Calculations on orthorhombic Al$_6$Ru$_3$Ti [Amm2] (biaxially strained by +2% in the (010) plane) with PET-MAD-S 1.6 (machine-learned potential) yield a strain energy of 10.62 meV atom⁻¹ and an average in-plane normal stress (+ tensile, − compressive) of 5.756 GPa.
With SCAN, we obtain for a sheet of GeSe$_2$ (germanium diselenide) a calculated minimum direct band gap of 1.218 eV.
Calculations on cubic Ga$_2$O$_3$ (gallium oxide) [Ia$\bar{3}$] (at a pressure of 20 GPa) with mBJ yield a calculated VBM–CBM gap of 5.10 eV. In experiments on Ga2O3 (phase not stated) at ambient pressure, the band gap is 4.6 eV (probably optical gap).
With rVV10, we obtain for trigonal YCl (yttrium monochloride) [P$\bar{3}$m1] (remark: doubtful: the cell is unstable against strain in DFT) a bulk modulus B$_0$ of 30 GPa.
Calculations on trigonal AlGa$_2$N$_3$ [P3m1] with SevenNet-0 (machine-learned potential) yield a volume of 11.4 Å3/atom.
Calculations on W [Im-3m] with PBE yield a near-Fermi-level density of states (DOS, window half-width ≈ 0.2 eV) of 0.459 states/eV per atom, a mean carrier speed at the Fermi energy of 8.259 10⁵ m/s, a Voigt–Reuss–Hill shear modulus of 157.2 GPa, an isotropic Young's modulus in the Voigt–Reuss–Hill (VRH) scheme of 403.6 GPa, a second-order elastic constant C$_{11}$ of 526.8 GPa and a second-order elastic constant C$_{12}$ of 202.6 GPa. As measured, it has a shear modulus of 160 GPa (bcc, polycrystal), a Young's modulus of 407 GPa (bcc, 298 K), a C11 of 501 GPa (cubic, single crystal, 293 K) and a C12 of 198 GPa (bcc, single crystal, 298 K).
Calculations on monoclinic Al$_3$In$_2$NP$_4$ [Cm] with PBEsol yield a calculated VBM–CBM gap of 0.62 eV.
Calculations on hexagonal MgS$_2$Sn [P$\bar{6}$m2] with rev-vdW-DF2 yield a formation enthalpy of -0.81 eV/atom.